First-principles data

Formula; Case; Method; Remark; Segregation energy at the most favorable segregation site, referenced to the lowest-energy bulk Ir site (negative means segregation is favorable) [eV]
C at the Σ9 (114)[1-10] symmetric tilt grain boundary in fcc Ir; 0.8 solute atoms/nm²; GGA-PBEsol; "the same calculation in r2SCAN missed its lab check; a lower structure may exist"; -1.65